DFT (r2SCAN) gives Y6Zn4AlGa (space group C2/m, No. 12) a mean distance from Ga to its 8 nearest neighbours of 3.080 Å and a mean distance from Al to its 8 nearest neighbours of 3.119 Å.
DFT (PBEsol) predicts that Co9Al2Ga (space group Immm) has a mean distance from Ga to its 8 nearest neighbours of 2.420 Å.